First-principles data

KPt$_{5}$ intermetallic [P6/mmm], neutral platinum monovacancy | r2SCAN with the RPA's correction | formation energy of a neutral Pt vacancy including the random phase approximation correction: 1.03 eV
L12 NdPt$_{3}$, neutral platinum monovacancy | r2SCAN with the RPA's correction | formation energy of a neutral Pt vacancy including the random phase approximation correction: 1.77 eV
Pt6ZnIn [Fm-3m], neutral Pt vacancy | r2SCAN with the RPA's correction | formation energy of a neutral Pt vacancy including the random phase approximation correction: 1.63 eV